Calculations on GeSi3 (#148) with PBE+D2 yield a density of states within about 0.4 eV of the Fermi level of 0.138 states/eV per atom. With DFT (PBEsol), we obtain for Ti3NiSi4 (#6) a density of states within about 0.4 eV of the Fermi level of 0.519 states/eV per atom. In experiments on FeNi3 (Pm-3m), the ordered moment is 2.99 μB (Cu3Au type, for Fe, ordered state). With rSCAN, we obtain for L12 FeNi3 (Pm-3m) a density of states within about 0.4 eV of the Fermi level of 0.600 states/eV per atom, a spin polarisation near the Fermi level of -57.04 % and a largest spin moment on one atom of 3.139 μB. Calculations on Si-site Ga (5-fold site) in CeIr2Si2 (#67) (1 in every 12 substituted) with DFT (LDA) yield a density of states within about 0.4 eV of the Fermi level of 1.189 states/eV per atom, a spin polarisation near the Fermi level of 8.66 % and a largest spin moment on one atom of 0.136 μB. With DFT (PBEsol), we obtain for a neutral Te vacancy (site 1 of 4) in In2Te3 (Immm) (30-atom cell) a density of states within about 0.4 eV of the Fermi level of 0.480 states/eV per atom. With PBEsol+D3, we obtain for S (#55) a density of states within about 0.4 eV of the Fermi level of 0.430 states/eV per atom. With DFT (PBE), we obtain for Sn-site Ga in SnGe5Si2 (#156) (1 in every 4 substituted) a density of states within about 0.4 eV of the Fermi level of 0.095 states/eV per atom. With DFT (r2SCAN), we obtain for As-site Te (next to 4 Al) in GaAl5N3As3 (#156) (1 in every 12 substituted) a density of states within about 0.4 eV of the Fermi level of 0.067 states/eV per atom. Calculations on WMo2VS8 (#25) with MS2 yield a density of states within about 0.4 eV of the Fermi level of 0.223 states/eV per atom. Calculations on O substituting for N (next to 3 Hf, 2 Ti and 1 Zr) in Hf2ZrTiN4 (P2/m) (12.5% O) with DFT (PBEsol) yield a density of states within about 0.4 eV of the Fermi level of 0.332 states/eV per atom. Calculations on Si-site Ga in NaAlSi (#129) (1 in every 8 substituted) with DFT (r2SCAN) yield a density of states within about 0.4 eV of the Fermi level of 0.153 states/eV per atom. With RPBE, we obtain for neutral Si on the Ni site in PtNiSi2 (#26) (cell size N_atoms = 32) a density of states within about 0.4 eV of the Fermi level of 0.300 states/eV per atom.